r2SCAN+rVV10 run on amorphous Al2O3 with 7.2 OH per nm², surface O atom (bonded to H and Al, and to Si of the adsorbate; 0.2 Å below the adsorbate-free surface's top heavy atom) beside intact adsorbed SiH2Cl2, coverage 0.90 per nm² (remark: one small patch, and a learned potential made the glass; the surface is metastable, as it has a lower form; a bond of the surface opens) finished: bond length d(O-H) = 0.96 angstrom, bond length d(O-Al) = 1.84 angstrom, O–Si bond length to the adsorbate = 1.87 angstrom